DFT results

BeZn8Te9 [Cm], close pair | PET-MAD-S 1.6+D3(BJ) (machine-learned potential) | pair association energy (negative favors association) 0.013 eV
Y₃Sc₂AlPN₅ [P1, triclinic], dopant pair: middle | r²SCAN (remark: doubtful) | pair association energy (negative favors association) 0.226 eV
Mg7PTe8 [P1], middle pair | CHGNet 0.3.0+D3(BJ) (machine-learned potential) (remark: doubtful: a label or description may not fit the structure that was computed) | pair association energy (negative favors association) -0.012 eV
Ga₈TaTe₇ [C2/m, monoclinic], dopants on nearby sites | HSE06+D3(BJ) (remark: doubtful: it includes the strain energy of another functional's geometry) | pair association energy (negative favors association) -3.631 eV
ZrAl₈B₁₈ [R-3m, rhombohedral], distant dopant pair | PBEsol (remark: doubtful) | pair association energy (negative favors association) -0.207 eV
Nb₉Pd₂₅Au₂ [Immm, orthorhombic], dopant pair: middle | PET-OMAD-S (machine-learned potential) | pair association energy (negative favors association) -0.007 eV
Au₁₆Al₇Ge [Fmmm, orthorhombic], dopants on nearby sites | HSE06 (remark: doubtful: it includes the strain energy of another functional's geometry) | pair association energy (negative favors association) -0.152 eV
Sc₁₄Hf₁₄Ir₁₉Pd₂ [P1, triclinic], dopants on nearby sites | SevenNet-0 (machine-learned potential) (remark: doubtful: the cells may differ in a second way, such as a distortion that only some of them made, so their differences needn't come from the stated change) | pair association energy (negative favors association) -0.090 eV
Y₇AuO₁₂ [P1, triclinic], dopant pair: middle | r²SCAN (remark: doubtful: two programs disagree under PBEsol) | pair association energy (negative favors association) -1.475 eV
Ga₈BiSe₇ [Aem2, orthorhombic], distant dopant pair | LDA (remark: doubtful: it includes the strain energy of another functional's geometry) | pair association energy (negative favors association) -0.021 eV
InAlGa₆Sb₈ [Pm, monoclinic], dopants on nearby sites | MS0 (remark: doubtful: it includes the strain energy of another functional's geometry) | pair association energy (negative favors association) 0.007 eV
Ga12Al9Ge2P19 [P3], far pair | PBEsol (remark: doubtful) | pair association energy (negative favors association) -0.109 eV